1. ordered GaSe0.5S0.5 (space group P-6m2), Si_Ga (next to 1 Ga and 3 S), site fraction 1/16: PBE+D3(BJ) substitution energy E_sub 1.67 eV